compound; space group; system; functional; remark; result
CsRb2Ir3S6; Cm; +2% (001) biaxial strain; PET-MAD-S 1.6+D3(BJ) (machine-learned potential); -; V/N 21.8 Å³/atom
Hf2Cu3Ga; R-3m; -; PET-OMat-S (machine-learned potential); -; wavenumber of the lowest-lying optical phonon at the Brillouin zone centre (negative if imaginary) 84.22 cm-1
Nb2WAl3; R-3m; -; SevenNet-l3i5 (machine-learned potential); -; "G_VRH 73.90 GPa; isotropic Young's modulus in the Voigt–Reuss–Hill (VRH) scheme 193.8 GPa; elastic tensor component C11 262.0 GPa; elastic tensor component C12 129.5 GPa; elastic tensor component C13 111.7 GPa; elastic tensor component C33 309.8 GPa"
CoPd7; Fm-3m; -; r²SCAN; -; "maximum local spin moment 2.384 Bohr magnetons; VRH Poisson's ratio 0.338; polycrystalline longitudinal sound velocity 4.866 km s⁻¹; transverse acoustic velocity vT in polycrystalline form 2.407 km s⁻¹; Debye temperature from elastic constants 328.9 K"
Sn2CSi; P-6m2; -; SevenNet-l3i5 (machine-learned potential); without LO-TO splitting; maximum zone-center phonon frequency (no LO-TO splitting) 449 cm-1
MnP-type nickel germanide; -; -; r²SCAN; -; wavenumber of the lowest-lying optical phonon at the Brillouin zone centre (negative if imaginary) 104.4 cm-1
CoGa2Se4; I-42m; +1.5% (001) biaxial strain; HSE; -; magnetic moment 0.00 μB/atom
CdSnAsSb; R3m; +4.5% uniaxial strain along [0001]; PBEsol+D3(BJ); -; V/N 30.7 Å³/atom
LaMg2Si2; I4/mmm; -; vdW-DF; -; V/N 22.5 Å³/atom
TaPt; P4/nmm; -; PET-OMat-S (machine-learned potential); -; V/N 17.0 Å³/atom
spinel MgV2O4; -; +1% (001) biaxial strain; GGA-PBEsol; "not the ground state; without LO-TO splitting"; maximum zone-center phonon frequency (no LO-TO splitting) 668 cm-1
CdHgZn2Se4; R3m; -; B1WC; -; calculated minimum direct band gap 0.917 eV
ordered ZrSi0.25Ge1.75; Cm; -; r²SCAN; -; "ρ 6.906 g/cc; ⟨dNN⟩ 2.667 angstrom; unit-cell edge length a 7.591 angstrom; cell length b 7.507 angstrom; unit-cell parameter c 7.839 angstrom; lattice angle β of the conventional cell 104.0 °"
GeSiC; P3m1; pressure: 12 GPa; PET-OMat-S (machine-learned potential); -; wavenumber of the lowest-lying optical phonon at the Brillouin zone centre (negative if imaginary) 100.8 cm-1
Zr2S; P-3m1; -; PET-OMAD-S (machine-learned potential); -; incompressibility 116 GPa
ordered PbGe0.5Sn0.5; P3m1; -2.4% biaxial strain parallel to (0001), zero out-of-plane strain; HSE; -; "mean density of states in a window of roughly ±0.2 eV centred on EF 0.104 states/eV per atom; elastic strain energy 12.62 meV per atom; average in-plane stress (tensile positive) -2.538 GPa"
ordered Ba0.75Sr0.25O; Cmmm; -; r²SCAN; -; static dielectric constant ε0 54.2
NbAsS; Immm; with the lattice vectors of NbPS; r2SCAN+D3(BJ)+SOC; -; mean density of states in a window of roughly ±0.2 eV centred on EF 0.645 states/eV per atom
CsAu2RhCl6; R-3; -; GGA-PBEsol; doubtful; hole effective mass (harmonic mean over directions) 2.516 m_0
SnSi5C6; C222; -; HSE; -; calculated minimum direct band gap 2.356 eV
In2AsBi; I-42d; -; r²SCAN; without LO-TO splitting; maximum zone-center phonon frequency (no LO-TO splitting) 206 cm-1
NiPt2Pd; P4/mmm; -; PET-OMat-S (machine-learned potential); -; "elastic tensor component C44 89.53 GPa; VRH Poisson's ratio 0.352; polycrystalline longitudinal sound velocity 4.315 km s⁻¹; transverse acoustic velocity vT in polycrystalline form 2.061 km s⁻¹; Debye temperature from elastic constants 283.9 K"
HfSn2; Cmcm; -; r²SCAN; -; mean density of states in a window of roughly ±0.2 eV centred on EF 0.324 states/eV per atom
Zr2VFe3; R-3m; at 12 GPa; GGA-PBEsol; without LO-TO splitting; maximum zone-center phonon frequency (no LO-TO splitting) 369 cm-1
Ca2HgNP; P4/mmm; -; r²SCAN; without LO-TO splitting; maximum zone-center phonon frequency (no LO-TO splitting) 574 cm-1
SrAg5; F-43m; pressure: 1.5 GPa; HSE; -; wavenumber of the lowest-lying optical phonon at the Brillouin zone centre (negative if imaginary) 53.31 cm-1
MgAg2SiSe4; I-4; -; r²SCAN; -; heat of formation -0.62 eV/atom
TiAgIn; P6_3/mmc; -; PET-OMat-S (machine-learned potential); -; V/N 19.1 Å³/atom
Cs4BaSr3Bi4; I-42m; -0.8% (001) biaxial strain; r²SCAN; -; V/N 51.4 Å³/atom
CsKSb2SSe3; P1; -1.5% (001) biaxial strain; r²SCAN; without LO-TO splitting; maximum zone-center phonon frequency (no LO-TO splitting) 322 cm-1
CsLaSeTe; R3m; -; GGA-PBEsol; -; Debye temperature from elastic constants 175.9 K
Ni2CuAg5; P2/m; -; EAM (force field); -; "transverse acoustic velocity vT in polycrystalline form 1.975 km s⁻¹; Debye temperature from elastic constants 266.4 K"